Simulation summary

[ωB97M-V/C-PCM//B3LYP-D4] aqueous cleavage of the Si-O bond of Si-OH at a corner of the cube Si8O12, whose other corners bear H (a cluster model of SiO2) by HF2⁻, microsolvated by 3 extra waters, 1 mol/L etchant, associative route (remark: this method missed its lab check; in ωB97M-V/SMD it lies below a neighboring minimum, so is no barrier from that side): ΔG_TS1 referenced to the separate reactants (Si–F bond making and H transfer, T = 25 °C) = 7.7 kJ/mol
[LC-ωPBE-D3(BJ)/SMD//B3LYP-D4] reaction of the F⁻ anion with SiHF2–GeH3 (model compound for SiGe) that cleaves the Si–Ge linkage in water, microsolvated by 3 extra waters, 1 mol/L etchant, associative route (remark: this method missed its lab check; no saddle was found, so a constrained structure stands in for it; in ωB97M-V/SMD it lies below a neighboring minimum, so is no barrier from that side): relative Gibbs energy of TS1 (Si-F formation, 25 °C, separated reactants taken as zero) = 28.8 kJ/mol